Computed values

Calculations on SnSiGe2 in R3m with rSCAN (remark: doubtful: it includes the strain energy of another functional's geometry) yield a formation energy of 0.09 eV atom⁻¹. With rev-vdW-DF2, we obtain for Pb3Si5 in Cm (remark: doubtful: it includes the strain energy of another functional's geometry) a formation energy of 0.32 eV atom⁻¹. With LDA, we obtain for Ru2PdNiSi2 in P-6m2 (remark: doubtful: it includes the strain energy of another functional's geometry) a formation energy of -0.34 eV atom⁻¹. Calculations on ordered Sn0.75Ge0.25S in Cm with r2SCAN (remark: doubtful: it includes the strain energy of another functional's geometry) yield a formation energy of -0.38 eV atom⁻¹.